First-principles data

| Crystal | Symmetry | Theory | Theoretical band gap Eg [eV] |
|---|---|---|---|
| ScZr3CON2 | P4/mmm | r²SCAN | 0.00 |